We ran LDA on rhombohedral FeGaCl6 [R3, rhombohedral] (remark: doubtful: the run may have ended in a false, metastable or unconverged electronic or spin state) and found that its maximum spin magnetic moment on a single atom is 0.922 μB.
When a Mn-for-Cu substitution in tetragonal RbCuO [I4/mmm, tetragonal] (1 in every 12 substituted) is calculated with PBE, the total spin magnetic moment of the cell is 4 μB and the maximum spin magnetic moment on a single atom is 3.935 μB.
We ran PBEsol on tetragonal Ba2HfO4(001) [I4/mmm, tetragonal] (film thickness 6.8 Å) and found that its electron affinity χ is 0.94 eV.
When a neutral vacant Ta site in trigonal TaWSSe3 [P3m1, trigonal] (24-atom supercell, referenced to the pure elements) is calculated with PET-OMAD-S (machine-learned potential) (remark: doubtful: it includes the strain energy of another functional's geometry), the formation energy is 4.70 eV.
When a W-for-Ta substitution in tetragonal TaNbRu2 [P4/mmm, tetragonal] (1 in every 8 substituted) is calculated with r2SCAN (remark: doubtful: it includes the strain energy of another functional's geometry), the substitutional energy is 1.37 eV.
We ran PBE on rhombohedral TiHfCN(11-20) [R3m, rhombohedral] (film thickness 7.9 Å) and found that its surface energy σ is 3.02 J m-2.
When KNbS3 [R3m] is calculated with PBE, the atomic volume is 24.2 A^3/atom.
We ran PBEsol on As substituting for Si (site 9 of 9) in CSi3 [Pm] (1 in 18) and found that its density of states N(E) averaged over approximately EF ± 0.4 eV is 0.174 states/eV per atom.